First-principles data

| Compound | Space group | Functional | Result |
|---|---|---|---|
| Mg₄Cu₃Ag | P4/mmm | r2SCAN meta-GGA | average Bader volume of Mg 6.0 Å^3; average Bader volume of Cu 24.9 Å^3; average Bader volume of Ag 28.8 Å^3 |
| Sr₆NiAg | P3̄1c | r2SCAN meta-GGA | unscreened plasma frequency 1.78 eV; rms Fermi velocity ⟨v_F²⟩^(1/2) 2.97 ×10⁵ m/s; interconnect figure of merit ρλ 51.7 ×10⁻¹⁶ Ω m²; smallest principal plasma frequency 1.70 eV; largest principal value of ω_p 1.93 eV; ρλ product along the best axis 43.9 ×10⁻¹⁶ Ω m² |
| MgH2P2O7 | C2/c | r2SCAN + SOC | valence-band spin-splitting energy 0.00 meV; α (VB spin splitting) 0.00 eV Å; SOC-induced conduction-band spin splitting 0.00 meV; linear spin-splitting coefficient of the conduction band 0.00 eV Å |
| Rb₂NaAlP₂ | Ibam | r2SCAN+rVV10 | atomic volume 26.4 Å³/atom |